DFT results

## clean α-Al₂O₃(0001), etch step *Al + *OH + HF(g) → *Al-F + H2O(g) (HF turning OH into H2O; once the site has reacted with 1 HF), 1.37 nm^2 surface supercell
ωB97M-V//r²SCAN+rVV10 results
remark: not checked against measurements; a barrierless path may exist; a higher saddle may lie on the way; a lower path may exist; a surface atom is also pulled from its site; the saddle covers only a later part of the step; the saddle covers only part of the step
activation energy of the reverse reaction, measured from the adsorbed products: 0.86 eV

## V_O near the a-HfO₂/a-In₂O₃ interface, 1.0 Å into the amorphous HfO2 from interface 1, total charge 0, reaction: the O vacancy + H2 → 2 H on its cations
RPBE results
remark: one path at one site in one model; an end point may not be fully relaxed; may include a change elsewhere in the stack; more than one step, with one saddle converged; the path dips below its end; not checked against measurements
reverse barrier: 0.96 eV

## defect-free O site near the all-amorphous interface of Al₂O₃ on InGaZn₄O₇, 2.1 Å into the amorphous Al2O3 from interface 2, total charge +1, reaction: O-H → H on another O, sought towards the channel's middle
HSE results
remark: one path at one site in one model; the products have a lower arrangement; not checked against measurements
reverse barrier: 0.75 eV
energy of reaction (final minus initial state): -0.58 eV

## regular Si-O bond near the interface of SiO2 on Si(001), 0.7 Å into the amorphous SiO2 from interface 1, total charge 0, reaction: among the atoms of Si-O + H2O, a step that breaks O-H and forms Si-O and O-H
HSE results
remark: one path at one site in one model; a more direct path may be much lower; not checked against measurements
reverse barrier: 0.35 eV

## an O vacancy near the interface of amorphous SiO2 on amorphous InGaZnO4, 3.3 Å into the amorphous InGaZnO4 from interface 1, total charge +1, reaction: H in the O vacancy → the vacancy + H on a nearby anion
HSE results
remark: one path at one site in one model; not checked against measurements
reverse barrier: 1.50 eV

## near-interfacial dangling bond on a C atom that replaces a top-layer Si and bonds to three other C atoms in SiO₂-covered polar-face 4H-SiC (model 4), 0.9 Å into the 4H-SiC from interface 1, the Si face, (0001), of 4H-SiC against SiO2, total charge 0, reaction: C-H → bare C + H in a nearby bond
RPBE results
remark: one path at one site in one model; the products have a lower arrangement; the same calculation in HSE06 missed its lab check
reverse barrier: 1.00 eV
energy of reaction (final minus initial state): 3.37 eV

## 2Si+1Ga-backed N dangling-bond trap near Si₃N₄ on polar-face GaN, 1.3 Å into the amorphous Si3N4 from interface 1, the Ga face, (0001), of GaN against Si3N4, total charge 0, reaction: N• + H2 → N-H + H
RPBE results
remark: one path at one site in one model; the H2 is bound to the site; the released atom ends up bonded, not free; a doubtful saddle; no saddle lies above both ends; not checked against measurements
reverse barrier: 0.44 eV

## clean In₂O₃(111) surface of the bixbyite phase, ligand transfer O* + BBr3 → O-BBr2* + Br*, which hands Br to a top In atom (originally bonded to 5 O), 1.78 nm^2 surface supercell
HSE06-D3(BJ)//r²SCAN+rVV10 results
remark: not checked against measurements; a higher saddle may lie on the way; the barrier may be largely the molecule's release from another site; the ligand ends on another atom; the saddle covers only a later part of the step; the saddle covers only part of the step
reverse barrier: 0.03 eV

## Si₀.₅Ge₀.₅(001) 2×1 surface with spectator H adatoms away from the reaction site, its in-plane lattice fixed to that of Si (−2.0% strain), reaction Ge2H6(g) → GeH3* + GeH3* (dissociative adsorption; GeH3 goes to the Si atom and GeH3 to the Ge atom) at the two atoms of one dimer (bare Si and bare Ge), periodic surface cell, 2.36 nm²
HSE06-D3(BJ)//r²SCAN+rVV10 results
remark: r2SCAN+rVV10 missed its lab check on barriers; a lower path may exist; one random arrangement of the alloy; other bonds change too; the product isn't quite the equation's
reverse barrier: 1.24 eV

## fluorinated wurtzite ZnO(0001), with 5.6 bridging F per nm², etch step *ZnF2 + *O + HF(g) + H2O(g) → *ZnF2-F + *O-H + H2O(g) (HF splitting its H-F bond over ZnF2 and O, with H2O as the proton's relay), 1.08 nm^2 surface supercell
RPBE//r²SCAN+rVV10 results
remark: not checked against measurements; a higher saddle may lie on the way; other bonds change too; the barrier may be largely the molecule's release from another site; the polar slab has an unscreened field; the product isn't quite the equation's
activation energy of the reverse reaction, measured from the adsorbed products: 1.03 eV

## V_O near the a-HfO₂/a-InGaZnO₄ interface, 6.3 Å into the amorphous InGaZnO4 from interface 1, total charge +2, reaction: H in the O vacancy + H on a nearby anion → the vacancy + H2
HISS results
remark: one path at one site in one model; the end was held apart, and is no minimum; the H2 is bound to the site; a doubtful saddle; no saddle lies above both ends; not checked against measurements
reverse barrier: 0.00 eV

## amorphous SiO₂ with a surface F coverage of 4.1 nm⁻², etch step (*O)2SiF2 + HF(g) + NH3(g) → (*O)SiF3 + *OH + NH3(g) (HF breaking the Si-O back bond, with NH3 as the proton's relay), central Si with r(Si–F) = 1.56, 1.58 Å and r(Si–O) = 1.60, 1.61 Å before reaction, scissile bond 1.61 Å, A_cell = 1.45 nm²
rev-vdW-DF2//r²SCAN+rVV10 results
remark: r2SCAN+rVV10 missed its lab check on barriers; a barrierless path may exist; a higher saddle may lie on the way; one patch of a glass that a learned potential made; one site of one small amorphous model; the saddle covers only a later part of the step; the saddle covers only part of the step; the surface is metastable, as it has a lower form
activation energy of the reverse reaction starting from the adsorbed products: 0.05 eV

## Si(100)-(2×1), with one F on each dimer atom, etch step (*Si)SiF3 + H2O(g) → *SiH + SiF3(OH)(g) (H2O breaking the last Si-Si back bond; once the site has reacted with 2 F2), 1.18 nm² cell
HSE06-D3(BJ)//r²SCAN+rVV10 with a ωB97M-V cluster correction results
remark: r2SCAN+rVV10 missed its lab check on barriers; a higher saddle may lie on the way; may include the relief of strain in an etched pit; the saddle covers only a later part of the step; the saddle covers only part of the step
activation energy of the reverse reaction starting from the adsorbed products: 2.09 eV

## Nb(110) with 3.3×10¹⁴ F/cm² on its terrace, etch step *NbOF + *F → NbOF2(g) (the Nb is an adatom, and takes F from the terrace), 1.23 nm^2 surface supercell
r²SCAN+rVV10 results
remark: not checked against measurements; a higher saddle may lie on the way; its electronic state is in doubt; the product is barely a minimum
activation energy of the reverse reaction, measured from the adsorbed products: 0.02 eV

## a regular Al-O bond near the interface of amorphous Al2O3 on bixbyite In2O3(001), 0.4 Å into the amorphous Al2O3 from interface 1, total charge 0, reaction: Al-O + H2O → Al-OH + H-O
HSE results
remark: one path at one site in one model; the bonds that change differ from those named; an end point may not be fully relaxed; not checked against measurements
reverse barrier: 0.92 eV

## 2Ga+1Al-backed N dangling-bond trap near Si₃N₄ on polar-face Al₀.₂₅Ga₀.₇₅N, 1.0 Å into the Al0.25Ga0.75N from interface 2, the N face, (000-1), of Al0.25Ga0.75N against Si3N4, total charge +1, reaction: N-H + H on an anion → bare N + H2
r²SCAN results
remark: one path at one site in one model; the bonds that change differ from those named; the end was held apart, and is no minimum; a doubtful saddle; no saddle lies above both ends; more than one step, with one saddle converged; a lower spin state wasn't relaxed; not checked against measurements
reverse barrier: 0.00 eV